Ni<sub>4</sub>Cu<sub>3</sub>Al<sub>7</sub> (Amm2, orthorhombic)
functional: r2SCAN+rVV10
density of states within about 0.4 eV of the Fermi level: 0.262 states/eV per atom

La<sub>2</sub>CuAl<sub>6</sub>Si<sub>4</sub> (R-3m, rhombohedral), strontium at the lanthanum position, 1 out of 8
functional: r2SCAN+SOC
remark: doubtful: it includes the strain energy of another functional's geometry
substitution energy: 0.58 eV

gallium monochloride (C2/m, monoclinic), 2D form, layer count 2
functional: HSE06+D3
ionization energy: 5.10 eV

(010) Cd<sub>4</sub>ZnSeTe<sub>4</sub> surface (Cm, monoclinic), t<sub>film</sub> = 8.9 Å
functional: PBEsol
electron affinity: 3.88 eV

(110) CrMnRuSb surface (F-43m, cubic), t<sub>film</sub> = 4.3 Å
functional: r2SCAN
work function: 4.24 eV

(110) RuNi<sub>2</sub>Ga<sub>3</sub> surface (P4/mmm, tetragonal), t<sub>film</sub> = 8.5 Å
functional: HISS+SOC
remark: doubtful: it includes the strain energy of another functional's geometry
surface energy: 1.61 J/m2

(010) ScPtGa surface (Pnma, orthorhombic), t<sub>film</sub> = 4.3 Å
functional: r2SCAN
mean distance to the nearest neighbour: 2.576 Å
distance between the film's outermost nuclei: 2.564 Å
shortest distance between two atoms: 2.547 Å

PtAgCu<sub>8</sub>Al<sub>2</sub> (P1, triclinic), lithium at the silver position, 1 out of 4
functional: HSE06
density of states within about 0.4 eV of the Fermi level: 0.227 states/eV per atom